Simulation summary

| compound | case | theory | remark | pair potential V(r) at r = 0.5 Å [eV] | pair potential V(r) at r = 0.6 Å [eV] | pair potential V(r) at r = 0.7 Å [eV] | pair potential V(r) at r = 0.8 Å [eV] | pair potential V(r) at r = 0.9 Å [eV] | pair potential V(r) at r = 1 Å [eV] |
|---|---|---|---|---|---|---|---|---|---|
| an isolated pair of neutral K and Zn atoms | lowest electronic state found, relative to the separate atoms | scalar-relativistic r2SCAN | not checked against measurements | 1087.9 | 578.5 | 327.3 | 199.5 | 128.5 | 85.15 |